Relaxed structures from a DFT study of the etch step *Al + *NH + HF(g) + HF(g) → *Al-F + *NH-H + HF(g) (HF splitting its H-F bond over Al and NH, with a second HF as the proton's relay) on AlN(10-10), with one OH on each top Al and one H on each top N

They can include metastable forms, forms that only their symmetry keeps from distorting, and reference structures, such as a clean host or a free molecule. Many lattices were held, and may come from another functional. Learned potentials proposed many of the starting structures, and made any amorphous part.

A slab (48 Al, 2 F, 26 H, 48 N and 12 O atoms), relaxed in r2SCAN+rVV10 with the first 66 atoms held:
136
Lattice="10.556 0 0 -4.6852 8.7729 0 0 0 27.5" pbc="T T F"
H 3.759 1.331 6
H 6.495 2.793 6.001
H -1.322 4.256 6
H 1.415 5.717 6.001
H 4.154 7.18 6
H -3.665 8.642 6.001
O 1.744 0.235 6.521
O 4.482 1.697 6.521
O 7.219 3.159 6.521
O -0.599 4.622 6.521
O 2.139 6.083 6.521
O 4.877 7.546 6.521
H 8.129 1.276 7.295
H 0.311 2.738 7.295
H 3.049 4.2 7.295
H 5.787 5.662 7.295
H -2.032 7.125 7.295
H 0.706 8.587 7.295
Al 1.382 0.71 8.15
N 8.305 0.917 8.241
Al 4.12 2.172 8.15
N 0.487 2.38 8.241
Al 6.857 3.634 8.15
N 3.225 3.842 8.241
Al -0.961 5.096 8.15
N 5.963 5.304 8.241
Al 1.777 6.558 8.15
N -1.856 6.766 8.241
Al 4.515 8.021 8.15
N 0.882 8.228 8.241
Al 6.636 0.75 9.088
N 3.014 0.944 9.072
Al -1.182 2.212 9.088
N 5.751 2.406 9.072
Al 1.556 3.675 9.088
N 8.489 3.868 9.072
Al 4.293 5.137 9.088
N 0.671 5.33 9.072
Al -3.525 6.599 9.088
N 3.409 6.792 9.072
Al -0.787 8.061 9.088
N -4.409 8.254 9.072
Al 0 -0.001 10.861
N 6.924 0.212 10.868
Al 2.738 1.462 10.861
N -0.894 1.675 10.868
Al 5.475 2.924 10.861
N 1.844 3.137 10.868
Al -2.343 4.386 10.861
N 4.582 4.599 10.868
Al 0.395 5.848 10.861
N -3.237 6.061 10.868
Al 3.133 7.31 10.861
N -0.499 7.523 10.868
Al 5.278 0.001 11.768
N 1.645 0.212 11.762
Al 8.015 1.463 11.768
N 4.383 1.675 11.762
Al 0.197 2.925 11.768
N 7.121 3.137 11.762
Al 2.935 4.387 11.768
N -0.697 4.599 11.762
Al 5.673 5.849 11.768
N 2.041 6.061 11.762
Al -2.145 7.311 11.768
N 4.778 7.523 11.762
Al 1.37 0.732 13.55
N 8.291 0.942 13.559
Al 4.107 2.192 13.552
N 0.477 2.406 13.553
Al 6.842 3.654 13.551
N 3.213 3.867 13.554
Al -0.973 5.12 13.55
N 5.949 5.329 13.556
Al 1.763 6.58 13.553
N -1.868 6.792 13.554
Al 4.502 8.042 13.552
N 0.873 8.256 13.56
Al -1.168 2.196 14.443
N -2.065 3.867 14.445
N 0.674 5.329 14.45
N -4.408 8.254 14.449
Al 6.648 0.726 14.468
N 3.013 0.944 14.451
N 5.755 2.398 14.452
Al 1.568 3.655 14.455
Al 4.3 5.119 14.453
Al -3.514 6.58 14.455
N 3.408 6.797 14.456
Al -0.777 8.044 14.453
Al -0.002 0.015 16.23
Al 2.73 1.474 16.236
N -0.888 1.677 16.228
Al 5.455 2.943 16.227
N 1.842 3.129 16.241
Al -2.351 4.417 16.221
N 4.572 4.592 16.229
Al 0.384 5.878 16.229
N 7.316 6.062 16.24
Al 3.129 7.323 16.243
N -0.497 7.531 16.228
N 6.937 0.215 16.281
N 1.663 0.182 17.082
Al 8.033 1.484 17.117
N 4.401 1.645 17.079
Al 0.208 2.915 17.143
N 7.129 3.126 17.065
N -0.681 4.577 17.065
N 2.057 6.032 17.075
N 4.803 7.493 17.071
Al 2.943 4.358 17.164
Al 5.679 5.809 17.157
Al -2.129 7.281 17.168
Al 0.593 8.743 17.186
H 1.465 0.489 18.043
H 4.198 1.994 18.026
H 6.937 3.484 18.012
H -0.894 4.942 18.006
H 1.874 6.354 18.034
H 4.664 7.738 18.056
O 8.428 1.193 18.836
O 0.285 2.314 18.78
O 3.08 3.756 18.782
O 5.795 5.169 18.759
O -1.871 6.691 18.767
O 0.694 8.173 18.806
H 9.318 1.55 19.103
H 3.775 4.16 19.318
H -1.154 7.111 19.26
H 8.183 0.226 19.378
H 0.939 2.681 19.386
H 6.17 5.741 19.44
H 1.461 8.157 19.392
F 3.276 7.908 19.831
F 5.681 7.684 20.121
H 4.715 7.676 20.161

A slab (48 Al, 2 F, 26 H, 48 N and 12 O atoms), relaxed in r2SCAN+rVV10 with the first 66 atoms held:
136
Lattice="10.556 0 0 -4.6852 8.7729 0 0 0 27.5" pbc="T T F"
H 3.759 1.331 6
H 6.495 2.793 6.001
H -1.322 4.256 6
H 1.415 5.717 6.001
H 4.154 7.18 6
H -3.665 8.642 6.001
O 1.744 0.235 6.521
O 4.482 1.697 6.521
O 7.219 3.159 6.521
O -0.599 4.622 6.521
O 2.139 6.083 6.521
O 4.877 7.546 6.521
H 8.129 1.276 7.295
H 0.311 2.738 7.295
H 3.049 4.2 7.295
H 5.787 5.662 7.295
H -2.032 7.125 7.295
H 0.706 8.587 7.295
Al 1.382 0.71 8.15
N 8.305 0.917 8.241
Al 4.12 2.172 8.15
N 0.487 2.38 8.241
Al 6.857 3.634 8.15
N 3.225 3.842 8.241
Al -0.961 5.096 8.15
N 5.963 5.304 8.241
Al 1.777 6.558 8.15
N -1.856 6.766 8.241
Al 4.515 8.021 8.15
N 0.882 8.228 8.241
Al 6.636 0.75 9.088
N 3.014 0.944 9.072
Al -1.182 2.212 9.088
N 5.751 2.406 9.072
Al 1.556 3.675 9.088
N 8.489 3.868 9.072
Al 4.293 5.137 9.088
N 0.671 5.33 9.072
Al -3.525 6.599 9.088
N 3.409 6.792 9.072
Al -0.787 8.061 9.088
N -4.409 8.254 9.072
Al 0 -0.001 10.861
N 6.924 0.212 10.868
Al 2.738 1.462 10.861
N -0.894 1.675 10.868
Al 5.475 2.924 10.861
N 1.844 3.137 10.868
Al -2.343 4.386 10.861
N 4.582 4.599 10.868
Al 0.395 5.848 10.861
N -3.237 6.061 10.868
Al 3.133 7.31 10.861
N -0.499 7.523 10.868
Al 5.278 0.001 11.768
N 1.645 0.212 11.762
Al 8.015 1.463 11.768
N 4.383 1.675 11.762
Al 0.197 2.925 11.768
N 7.121 3.137 11.762
Al 2.935 4.387 11.768
N -0.697 4.599 11.762
Al 5.673 5.849 11.768
N 2.041 6.061 11.762
Al -2.145 7.311 11.768
N 4.778 7.523 11.762
Al 4.106 2.198 13.55
Al 6.841 3.66 13.549
Al -0.977 5.123 13.549
Al 1.757 6.583 13.546
Al 1.372 0.726 13.55
N 8.293 0.939 13.554
N 0.478 2.403 13.551
N 3.217 3.874 13.556
N 5.955 5.334 13.562
N -1.872 6.791 13.563
Al 4.506 8.037 13.55
N 0.864 8.256 13.56
Al 6.642 0.735 14.446
N 3.016 0.947 14.443
Al -1.168 2.191 14.434
Al 1.568 3.662 14.442
N 8.492 3.861 14.444
N 0.668 5.335 14.449
N 3.403 6.794 14.438
N 5.752 2.409 14.454
Al 4.311 5.125 14.47
Al -3.505 6.567 14.495
Al -0.786 8.041 14.474
N -4.403 8.245 14.453
N 6.934 0.212 16.243
Al 2.738 1.477 16.218
N -0.887 1.662 16.223
Al 5.456 2.985 16.228
N 1.843 3.13 16.22
Al -2.352 4.411 16.218
Al 0.355 5.897 16.224
Al 3.109 7.311 16.208
Al -4.679 8.77 16.225
N 4.58 4.632 16.256
N -3.227 6.045 16.286
N -0.518 7.55 16.261
Al 5.284 0.004 17.146
N 1.671 0.214 17.085
Al 8.027 1.457 17.084
N 4.402 1.673 17.079
Al 0.214 2.916 17.095
N 7.146 3.097 17.065
N -0.677 4.561 17.053
N 2.033 6.041 17.071
N 4.749 7.508 17.062
Al 2.935 4.366 17.15
Al 5.724 5.859 17.328
Al -2.19 7.271 17.358
H 1.447 0.57 18.02
H 4.178 2.041 18.012
H 6.907 3.438 18.005
H -0.857 4.934 17.997
H 1.88 6.363 18.033
H 4.601 7.816 18.025
F 6.756 6.982 18.611
O 0.233 2.315 18.761
O 2.918 3.733 18.777
O 5.515 4.812 18.762
O -1.354 6.788 18.827
O 1.111 8.368 18.776
O 8.533 1.276 18.857
H -0.43 7.047 18.923
H 9.492 1.694 19.012
H 3.684 4.057 19.272
H 8.494 0.463 19.386
H 0.859 2.709 19.382
H 5.957 5.149 19.546
H 5.888 7.619 19.58
H 0.688 8.729 19.557
F 5.152 8.016 20.085

A slab (48 Al, 2 F, 26 H, 48 N and 12 O atoms), relaxed in r2SCAN+rVV10 with the first 66 atoms held:
136
Lattice="10.556 0 0 -4.6852 8.7729 0 0 0 27.5" pbc="T T F"
H 3.759 1.331 6
H 6.495 2.793 6.001
H -1.322 4.256 6
H 1.415 5.717 6.001
H 4.154 7.18 6
H -3.665 8.642 6.001
O 1.744 0.235 6.521
O 4.482 1.697 6.521
O 7.219 3.159 6.521
O -0.599 4.622 6.521
O 2.139 6.083 6.521
O 4.877 7.546 6.521
H 8.129 1.276 7.295
H 0.311 2.738 7.295
H 3.049 4.2 7.295
H 5.787 5.662 7.295
H -2.032 7.125 7.295
H 0.706 8.587 7.295
Al 1.382 0.71 8.15
N 8.305 0.917 8.241
Al 4.12 2.172 8.15
N 0.487 2.38 8.241
Al 6.857 3.634 8.15
N 3.225 3.842 8.241
Al -0.961 5.096 8.15
N 5.963 5.304 8.241
Al 1.777 6.558 8.15
N -1.856 6.766 8.241
Al 4.515 8.021 8.15
N 0.882 8.228 8.241
Al 6.636 0.75 9.088
N 3.014 0.944 9.072
Al -1.182 2.212 9.088
N 5.751 2.406 9.072
Al 1.556 3.675 9.088
N 8.489 3.868 9.072
Al 4.293 5.137 9.088
N 0.671 5.33 9.072
Al -3.525 6.599 9.088
N 3.409 6.792 9.072
Al -0.787 8.061 9.088
N -4.409 8.254 9.072
Al 0 -0.001 10.861
N 6.924 0.212 10.868
Al 2.738 1.462 10.861
N -0.894 1.675 10.868
Al 5.475 2.924 10.861
N 1.844 3.137 10.868
Al -2.343 4.386 10.861
N 4.582 4.599 10.868
Al 0.395 5.848 10.861
N -3.237 6.061 10.868
Al 3.133 7.31 10.861
N -0.499 7.523 10.868
Al 5.278 0.001 11.768
N 1.645 0.212 11.762
Al 8.015 1.463 11.768
N 4.383 1.675 11.762
Al 0.197 2.925 11.768
N 7.121 3.137 11.762
Al 2.935 4.387 11.768
N -0.697 4.599 11.762
Al 5.673 5.849 11.768
N 2.041 6.061 11.762
Al -2.145 7.311 11.768
N 4.778 7.523 11.762
Al 1.369 0.731 13.551
N 8.297 0.945 13.557
Al 4.107 2.191 13.55
N 0.473 2.405 13.558
Al 6.847 3.657 13.551
N 3.214 3.866 13.551
Al -0.976 5.117 13.553
N 5.952 5.33 13.551
Al 1.764 6.581 13.551
N -1.868 6.792 13.559
Al 4.501 8.043 13.551
N 0.867 8.252 13.558
Al 6.647 0.732 14.446
N 3.017 0.935 14.448
N 5.754 2.405 14.445
Al 1.567 3.66 14.444
Al 4.307 5.118 14.448
N 3.411 6.79 14.448
Al -1.171 2.193 14.466
N -2.064 3.866 14.456
N 0.67 5.334 14.453
Al 7.038 6.581 14.454
Al -0.776 8.034 14.468
N -4.411 8.258 14.453
Al 10.546 0.015 16.237
N 6.926 0.21 16.221
Al 2.728 1.478 16.221
Al 5.47 2.949 16.223
N 1.852 3.133 16.22
Al 8.197 4.413 16.238
N 4.585 4.599 16.228
Al 0.389 5.864 16.239
N 7.309 6.064 16.231
Al 3.126 7.327 16.229
N -0.891 1.675 16.27
N -0.499 7.52 16.276
Al 5.295 -0.001 17.142
N 1.659 0.194 17.075
N 4.397 1.654 17.061
Al 0.227 2.92 17.135
N 7.135 3.111 17.074
Al 2.957 4.355 17.137
N -0.684 4.573 17.07
N 2.068 6.024 17.064
N 4.791 7.499 17.081
Al 8.009 1.439 17.163
Al 5.68 5.822 17.166
Al -2.155 7.28 17.184
H 1.491 0.502 18.04
H 4.206 1.994 18.013
H 6.947 3.457 18.026
H -0.836 4.87 18.042
H 1.878 6.257 18.045
H 4.599 7.828 18.037
O 8.079 0.804 18.783
O 0.572 2.526 18.814
O 3.112 3.757 18.761
O 5.825 5.222 18.781
O -2.155 6.764 18.819
O 0.948 8.388 18.821
H 6.492 0 19.11
H 1.398 2.923 19.154
H 3.777 4.161 19.333
H 6.546 5.598 19.304
H -1.385 6.611 19.379
H 0.662 7.178 19.363
H 8.371 1.43 19.465
H -0.593 2.883 19.581
F 0.433 6.203 19.597
F -1.519 3.098 19.895

A slab (48 Al, 2 F, 26 H, 48 N and 12 O atoms), relaxed in r2SCAN+rVV10 with the first 66 atoms held:
136
Lattice="10.556 0 0 -4.6852 8.7729 0 0 0 27.5" pbc="T T F"
H 3.759 1.331 6
H 6.495 2.793 6.001
H -1.322 4.256 6
H 1.415 5.717 6.001
H 4.154 7.18 6
H -3.665 8.642 6.001
O 1.744 0.235 6.521
O 4.482 1.697 6.521
O 7.219 3.159 6.521
O -0.599 4.622 6.521
O 2.139 6.083 6.521
O 4.877 7.546 6.521
H 8.129 1.276 7.295
H 0.311 2.738 7.295
H 3.049 4.2 7.295
H 5.787 5.662 7.295
H -2.032 7.125 7.295
H 0.706 8.587 7.295
Al 1.382 0.71 8.15
N 8.305 0.917 8.241
Al 4.12 2.172 8.15
N 0.487 2.38 8.241
Al 6.857 3.634 8.15
N 3.225 3.842 8.241
Al -0.961 5.096 8.15
N 5.963 5.304 8.241
Al 1.777 6.558 8.15
N -1.856 6.766 8.241
Al 4.515 8.021 8.15
N 0.882 8.228 8.241
Al 6.636 0.75 9.088
N 3.014 0.944 9.072
Al -1.182 2.212 9.088
N 5.751 2.406 9.072
Al 1.556 3.675 9.088
N 8.489 3.868 9.072
Al 4.293 5.137 9.088
N 0.671 5.33 9.072
Al -3.525 6.599 9.088
N 3.409 6.792 9.072
Al -0.787 8.061 9.088
N -4.409 8.254 9.072
Al 0 -0.001 10.861
N 6.924 0.212 10.868
Al 2.738 1.462 10.861
N -0.894 1.675 10.868
Al 5.475 2.924 10.861
N 1.844 3.137 10.868
Al -2.343 4.386 10.861
N 4.582 4.599 10.868
Al 0.395 5.848 10.861
N -3.237 6.061 10.868
Al 3.133 7.31 10.861
N -0.499 7.523 10.868
Al 5.278 0.001 11.768
N 1.645 0.212 11.762
Al 8.015 1.463 11.768
N 4.383 1.675 11.762
Al 0.197 2.925 11.768
N 7.121 3.137 11.762
Al 2.935 4.387 11.768
N -0.697 4.599 11.762
Al 5.673 5.849 11.768
N 2.041 6.061 11.762
Al -2.145 7.311 11.768
N 4.778 7.523 11.762
Al 4.108 2.195 13.549
Al 1.763 6.581 13.55
Al 1.367 0.73 13.55
N 8.297 0.945 13.56
N 0.472 2.404 13.559
Al 6.846 3.655 13.553
N 3.214 3.867 13.552
Al -0.977 5.117 13.553
N 5.953 5.33 13.557
N -1.871 6.79 13.557
Al 4.502 8.042 13.551
N 0.871 8.254 13.552
N 3.015 0.942 14.443
N 5.752 2.406 14.45
Al 1.568 3.658 14.444
N 0.671 5.328 14.449
N 3.411 6.789 14.444
Al -0.775 8.041 14.448
Al 6.646 0.732 14.452
Al -1.171 2.193 14.467
N -2.065 3.866 14.458
Al 4.306 5.117 14.452
Al 7.042 6.577 14.465
N -4.408 8.255 14.455
Al 10.546 0.013 16.235
N 6.925 0.208 16.228
Al 2.734 1.48 16.219
Al 5.469 2.944 16.234
N 1.85 3.138 16.227
Al 8.198 4.402 16.242
N 4.58 4.597 16.235
Al 0.381 5.872 16.228
Al 3.124 7.33 16.223
N -0.498 7.525 16.228
N -0.886 1.677 16.275
N 7.316 6.059 16.258
N 1.662 0.194 17.067
N 4.399 1.644 17.069
Al 0.221 2.927 17.132
N 7.135 3.101 17.074
Al 2.949 4.372 17.14
N -0.682 4.576 17.082
N 2.056 6.035 17.068
N 4.792 7.495 17.071
Al 8.01 1.429 17.174
Al 5.676 5.822 17.18
Al -2.126 7.292 17.161
Al 0.606 8.744 17.155
H 1.508 0.489 18.037
H 4.211 1.973 18.024
H 6.99 3.426 18.04
H -0.904 4.906 18.033
H 1.854 6.386 18.014
H 4.58 7.836 18.019
O 8.143 0.769 18.766
O 0.671 2.528 18.812
O 3.058 3.764 18.774
O 5.733 5.228 18.796
O -1.906 6.796 18.79
O 0.804 8.171 18.779
H 1.529 2.941 19.086
H 3.746 4.141 19.338
H -1.169 7.159 19.296
H 1.551 8.556 19.257
H 6.478 5.395 19.384
H 8.59 1.19 19.514
F 8.196 3.947 19.709
H -0.09 2.372 19.754
H 8.757 3.299 20.165
F -0.868 2.238 20.545

A slab (48 Al, 2 F, 26 H, 48 N and 12 O atoms), relaxed in r2SCAN+rVV10 with the first 66 atoms held:
136
Lattice="10.556 0 0 -4.6852 8.7729 0 0 0 27.5" pbc="T T F"
H 3.759 1.331 6
H 6.495 2.793 6.001
H -1.322 4.256 6
H 1.415 5.717 6.001
H 4.154 7.18 6
H -3.665 8.642 6.001
O 1.744 0.235 6.521
O 4.482 1.697 6.521
O 7.219 3.159 6.521
O -0.599 4.622 6.521
O 2.139 6.083 6.521
O 4.877 7.546 6.521
H 8.129 1.276 7.295
H 0.311 2.738 7.295
H 3.049 4.2 7.295
H 5.787 5.662 7.295
H -2.032 7.125 7.295
H 0.706 8.587 7.295
Al 1.382 0.71 8.15
N 8.305 0.917 8.241
Al 4.12 2.172 8.15
N 0.487 2.38 8.241
Al 6.857 3.634 8.15
N 3.225 3.842 8.241
Al -0.961 5.096 8.15
N 5.963 5.304 8.241
Al 1.777 6.558 8.15
N -1.856 6.766 8.241
Al 4.515 8.021 8.15
N 0.882 8.228 8.241
Al 6.636 0.75 9.088
N 3.014 0.944 9.072
Al -1.182 2.212 9.088
N 5.751 2.406 9.072
Al 1.556 3.675 9.088
N 8.489 3.868 9.072
Al 4.293 5.137 9.088
N 0.671 5.33 9.072
Al -3.525 6.599 9.088
N 3.409 6.792 9.072
Al -0.787 8.061 9.088
N -4.409 8.254 9.072
Al 0 -0.001 10.861
N 6.924 0.212 10.868
Al 2.738 1.462 10.861
N -0.894 1.675 10.868
Al 5.475 2.924 10.861
N 1.844 3.137 10.868
Al -2.343 4.386 10.861
N 4.582 4.599 10.868
Al 0.395 5.848 10.861
N -3.237 6.061 10.868
Al 3.133 7.31 10.861
N -0.499 7.523 10.868
Al 5.278 0.001 11.768
N 1.645 0.212 11.762
Al 8.015 1.463 11.768
N 4.383 1.675 11.762
Al 0.197 2.925 11.768
N 7.121 3.137 11.762
Al 2.935 4.387 11.768
N -0.697 4.599 11.762
Al 5.673 5.849 11.768
N 2.041 6.061 11.762
Al -2.145 7.311 11.768
N 4.778 7.523 11.762
Al 1.371 0.731 13.549
N 0.477 2.404 13.548
Al -0.973 5.12 13.548
N 8.289 0.941 13.556
Al 4.106 2.193 13.552
Al 6.843 3.654 13.552
N 3.215 3.871 13.559
N 5.945 5.326 13.561
Al 1.765 6.58 13.555
N -1.866 6.793 13.553
Al 4.499 8.04 13.55
N 0.874 8.256 13.561
N 3.017 0.942 14.448
Al -1.169 2.194 14.442
Al 1.563 3.657 14.447
N -2.062 3.868 14.44
N 0.67 5.331 14.449
Al -3.512 6.578 14.447
N 6.148 8.248 14.441
Al 6.647 0.734 14.466
N 5.749 2.407 14.455
Al 4.302 5.114 14.473
N 3.411 6.792 14.461
Al -0.774 8.041 14.457
Al -0.003 0.018 16.215
Al 2.725 1.488 16.227
N -0.886 1.667 16.217
Al 5.46 2.942 16.239
N 1.837 3.138 16.219
Al -2.346 4.406 16.22
Al 0.382 5.861 16.234
N -3.233 6.062 16.229
Al 3.119 7.329 16.24
N -0.495 7.52 16.243
N 6.932 0.217 16.266
N 4.574 4.6 16.284
N 7.135 3.114 17.039
N 1.664 0.182 17.057
Al 8.045 1.463 17.142
N 4.393 1.648 17.074
Al 0.212 2.891 17.148
N -0.68 4.561 17.078
N 2.048 6.043 17.075
N 4.795 7.505 17.084
Al 2.912 4.359 17.182
Al 5.698 5.838 17.152
Al -2.133 7.292 17.154
Al 0.596 8.751 17.169
H 1.459 0.537 18.001
H 4.248 1.972 18.038
H 7.019 3.404 18.016
H -0.902 4.858 18.038
H 1.852 6.364 18.032
H 4.631 7.809 18.05
O 0.417 2.224 18.741
O 8.382 1.178 18.843
O 2.872 3.828 18.816
O 6.021 5.416 18.827
O -2.021 6.707 18.781
O 0.736 8.17 18.794
H 9.327 1.281 19.069
H 6.877 5.735 19.174
H 1.093 2.66 19.279
H 3.651 3.704 19.374
H 5.69 4.186 19.37
H -1.335 7.057 19.36
H 1.233 8.647 19.464
H 8.195 2.624 19.56
F 5.375 3.241 19.599
F 8.216 3.57 19.748

A slab (48 Al, 1 F, 25 H, 48 N and 12 O atoms), relaxed in r2SCAN+rVV10 with the first 66 atoms held:
134
Lattice="10.556 0 0 -4.6852 8.7729 0 0 0 27.5" pbc="T T F"
H 3.759 1.331 6
H 6.495 2.793 6.001
H -1.322 4.256 6
H 1.415 5.717 6.001
H 4.154 7.18 6
H -3.665 8.642 6.001
O 1.744 0.235 6.521
O 4.482 1.697 6.521
O 7.219 3.159 6.521
O -0.599 4.622 6.521
O 2.139 6.083 6.521
O 4.877 7.546 6.521
H 8.129 1.276 7.295
H 0.311 2.738 7.295
H 3.049 4.2 7.295
H 5.787 5.662 7.295
H -2.032 7.125 7.295
H 0.706 8.587 7.295
Al 1.382 0.71 8.15
N 8.305 0.917 8.241
Al 4.12 2.172 8.15
N 0.487 2.38 8.241
Al 6.857 3.634 8.15
N 3.225 3.842 8.241
Al -0.961 5.096 8.15
N 5.963 5.304 8.241
Al 1.777 6.558 8.15
N -1.856 6.766 8.241
Al 4.515 8.021 8.15
N 0.882 8.228 8.241
Al 6.636 0.75 9.088
N 3.014 0.944 9.072
Al -1.182 2.212 9.088
N 5.751 2.406 9.072
Al 1.556 3.675 9.088
N 8.489 3.868 9.072
Al 4.293 5.137 9.088
N 0.671 5.33 9.072
Al -3.525 6.599 9.088
N 3.409 6.792 9.072
Al -0.787 8.061 9.088
N -4.409 8.254 9.072
Al 0 -0.001 10.861
N 6.924 0.212 10.868
Al 2.738 1.462 10.861
N -0.894 1.675 10.868
Al 5.475 2.924 10.861
N 1.844 3.137 10.868
Al -2.343 4.386 10.861
N 4.582 4.599 10.868
Al 0.395 5.848 10.861
N -3.237 6.061 10.868
Al 3.133 7.31 10.861
N -0.499 7.523 10.868
Al 5.278 0.001 11.768
N 1.645 0.212 11.762
Al 8.015 1.463 11.768
N 4.383 1.675 11.762
Al 0.197 2.925 11.768
N 7.121 3.137 11.762
Al 2.935 4.387 11.768
N -0.697 4.599 11.762
Al 5.673 5.849 11.768
N 2.041 6.061 11.762
Al -2.145 7.311 11.768
N 4.778 7.523 11.762
Al 6.844 3.66 13.547
Al -0.977 5.119 13.547
Al 1.757 6.581 13.547
Al 1.371 0.727 13.55
N 8.295 0.94 13.555
Al 4.103 2.197 13.551
N 0.478 2.401 13.553
N 3.219 3.875 13.565
N 5.956 5.334 13.559
N -1.87 6.79 13.554
Al 4.505 8.038 13.551
N 0.862 8.256 13.557
Al 6.64 0.737 14.441
N 3.013 0.946 14.448
Al -1.164 2.186 14.45
Al 1.564 3.657 14.445
N 8.495 3.853 14.44
N 0.667 5.331 14.448
N 3.406 6.788 14.438
N 5.75 2.416 14.452
Al 4.321 5.127 14.473
Al -3.501 6.572 14.478
Al -0.79 8.038 14.473
N -4.402 8.249 14.456
Al 0.002 0.007 16.232
N 6.92 0.22 16.219
Al 2.734 1.458 16.229
N -0.877 1.671 16.248
Al 5.466 2.97 16.226
N 1.847 3.122 16.229
Al -2.347 4.401 16.209
Al 0.336 5.898 16.219
N -3.221 6.032 16.249
Al 3.098 7.332 16.201
N 4.604 4.639 16.286
N -0.541 7.544 16.256
N 1.66 0.205 17.117
Al 8.031 1.427 17.129
N 4.405 1.665 17.07
Al 0.215 2.921 17.143
N 7.146 3.101 17.07
Al 2.923 4.386 17.09
N -0.686 4.561 17.061
N 2.024 6.04 17.051
N 4.739 7.516 17.057
Al 0.595 8.752 17.132
Al 5.743 5.919 17.286
Al -2.215 7.242 17.387
H 4.232 1.969 18.032
H 6.989 3.378 18.042
H -0.859 5.003 17.981
H 1.848 6.39 18.001
H 4.563 7.902 17.992
H 1.435 0.548 18.058
F 6.76 6.834 18.539
O 8.203 0.911 18.792
O 0.558 2.516 18.825
O 3.187 3.911 18.775
O -1.338 6.718 18.818
O 0.948 8.286 18.776
O 5.421 4.902 18.894
H -0.504 7.156 19.047
H 4.511 4.444 19.079
H 2.482 3.413 19.211
H 1.729 8.686 19.183
H 8.972 1.201 19.29
H 0.101 2.999 19.517
H 5.768 5.378 19.659

A slab (48 Al, 1 F, 25 H, 48 N and 12 O atoms), relaxed in r2SCAN+rVV10 with the first 66 atoms held:
134
Lattice="10.556 0 0 -4.6852 8.7729 0 0 0 27.5" pbc="T T F"
H 3.759 1.331 6
H 6.495 2.793 6.001
H -1.322 4.256 6
H 1.415 5.717 6.001
H 4.154 7.18 6
H -3.665 8.642 6.001
O 1.744 0.235 6.521
O 4.482 1.697 6.521
O 7.219 3.159 6.521
O -0.599 4.622 6.521
O 2.139 6.083 6.521
O 4.877 7.546 6.521
H 8.129 1.276 7.295
H 0.311 2.738 7.295
H 3.049 4.2 7.295
H 5.787 5.662 7.295
H -2.032 7.125 7.295
H 0.706 8.587 7.295
Al 1.382 0.71 8.15
N 8.305 0.917 8.241
Al 4.12 2.172 8.15
N 0.487 2.38 8.241
Al 6.857 3.634 8.15
N 3.225 3.842 8.241
Al -0.961 5.096 8.15
N 5.963 5.304 8.241
Al 1.777 6.558 8.15
N -1.856 6.766 8.241
Al 4.515 8.021 8.15
N 0.882 8.228 8.241
Al 6.636 0.75 9.088
N 3.014 0.944 9.072
Al -1.182 2.212 9.088
N 5.751 2.406 9.072
Al 1.556 3.675 9.088
N 8.489 3.868 9.072
Al 4.293 5.137 9.088
N 0.671 5.33 9.072
Al -3.525 6.599 9.088
N 3.409 6.792 9.072
Al -0.787 8.061 9.088
N -4.409 8.254 9.072
Al 0 -0.001 10.861
N 6.924 0.212 10.868
Al 2.738 1.462 10.861
N -0.894 1.675 10.868
Al 5.475 2.924 10.861
N 1.844 3.137 10.868
Al -2.343 4.386 10.861
N 4.582 4.599 10.868
Al 0.395 5.848 10.861
N -3.237 6.061 10.868
Al 3.133 7.31 10.861
N -0.499 7.523 10.868
Al 5.278 0.001 11.768
N 1.645 0.212 11.762
Al 8.015 1.463 11.768
N 4.383 1.675 11.762
Al 0.197 2.925 11.768
N 7.121 3.137 11.762
Al 2.935 4.387 11.768
N -0.697 4.599 11.762
Al 5.673 5.849 11.768
N 2.041 6.061 11.762
Al -2.145 7.311 11.768
N 4.778 7.523 11.762
Al 6.844 3.661 13.547
Al -0.977 5.119 13.547
Al 1.757 6.581 13.548
Al 1.371 0.726 13.55
N 8.295 0.94 13.555
Al 4.103 2.198 13.55
N 0.477 2.401 13.553
N 3.219 3.877 13.564
N 5.955 5.334 13.559
N -1.871 6.789 13.554
Al 4.504 8.038 13.551
N 0.863 8.256 13.557
Al 6.641 0.737 14.442
N 3.015 0.946 14.442
Al 1.564 3.658 14.443
N 8.494 3.853 14.441
N 0.666 5.331 14.447
N 3.407 6.79 14.443
Al -1.165 2.185 14.451
N 5.75 2.417 14.453
Al 4.321 5.128 14.474
Al -3.502 6.571 14.479
Al -0.789 8.037 14.471
N -4.405 8.248 14.456
Al 0.002 0.008 16.232
N 6.922 0.224 16.222
Al 2.733 1.458 16.223
Al 5.462 2.971 16.225
N 1.85 3.124 16.223
Al -2.344 4.403 16.211
Al 0.335 5.893 16.22
N 7.333 6.031 16.249
Al 3.096 7.334 16.206
N -0.885 1.668 16.251
N 4.605 4.642 16.286
N -0.538 7.54 16.253
N 1.665 0.195 17.098
Al 8.025 1.437 17.133
N 4.403 1.664 17.069
Al 0.223 2.91 17.145
N 7.141 3.108 17.078
Al 2.922 4.385 17.088
N -0.682 4.552 17.062
N 2.024 6.04 17.05
N 4.734 7.527 17.071
Al 0.592 8.751 17.13
Al 5.741 5.922 17.289
Al -2.212 7.243 17.383
H 1.449 0.576 18.027
H 4.217 1.97 18.029
H 6.966 3.421 18.036
H -0.844 4.971 17.994
H 1.842 6.378 18.003
H 4.595 7.897 18.018
F 6.752 6.833 18.54
O 8.254 0.947 18.808
O 0.674 2.507 18.791
O 3.184 3.912 18.772
O -1.347 6.734 18.821
O 0.953 8.286 18.775
O 5.41 4.901 18.898
H -0.504 7.149 19.049
H 4.486 4.45 19.077
H 1.784 8.633 19.125
H 2.453 3.465 19.228
H 0.027 2.114 19.381
H 8.087 1.548 19.536
H 5.748 5.39 19.659
